DFT results

Compound	Symmetry	Case	Method	Remark	Surface energy per unit area [J m⁻²]
SnGeSTe(11-20)	#160	4.1 Å film	DFT-LDA	doubtful: it includes the strain energy of another functional's geometry	0.32
calcium indium aluminum oxide (CaInAlO4)	#160	(11-20) surface, 5.1 Å film	DFT (PBEsol)	-	0.87
indium gallium nitride (In3GaN4)	#8	(010) surface, 8.6 Å film	DFT (PBEsol)	-	1.42
AlN	F-43m	(110) surface, 6.2 Å film	revPBE+D3(BJ)	doubtful: it includes the strain energy of another functional's geometry	2.89